{"compound": "SrGe3Te4", "space_group": "Pm", "system": "on the lattice of BaGe3Te4", "method": "GW (G₀W₀@r²SCAN)", "theoretical band gap E_g [eV]": 1.0}
{"compound": "Pt3ZrTeSe7", "space_group": "P3m1", "system": "-1.5% uniaxial strain along [11-20]", "method": "HSE06+D3(BJ)", "theoretical band gap E_g [eV]": 0.0}
{"compound": "niobium molybdenum sulfide (NbMoS4)", "space_group": "R3m", "method": "EV93", "theoretical band gap E_g [eV]": 0.0}
{"compound": "silver copper aluminum sulfide (AgCuAl2S4)", "space_group": "I-42m", "system": "+1% biaxial strain in the (001) plane", "method": "HSE06 hybrid DFT", "theoretical band gap E_g [eV]": 2.6}